Calculated properties

According to r2SCAN, BeSiO3 in Ibam has a density ρ of 2.69 g cm⁻³, an energy above the convex hull of competing phases of 28 meV atom⁻¹ and a cohesive energy of 6.38 eV atom⁻¹.
At the r2SCAN level, SrN₂O₄ in P1 shows a density ρ of 2.82 g cm⁻³, an energy above the convex hull of competing phases of 142 meV atom⁻¹ and a cohesive energy of 4.35 eV atom⁻¹. Measurements on SrN2O4 (phase not stated) find a density of 2.8 g/cm³ (298 K).
At the r2SCAN+U level, Fe₂MnSb₃O₁₂ in I4₁md shows a density ρ of 6.06 g cm⁻³ and an energy above the convex hull of competing phases of 11 meV atom⁻¹.
At the r2SCAN level, Hf6Ni8Ir8Si7 in Fm-3m shows a density ρ of 13.70 g cm⁻³, an energy above the convex hull of competing phases of -2 meV atom⁻¹, a cohesive energy of 6.57 eV atom⁻¹ and a N(EF) of 0.31 per eV per atom.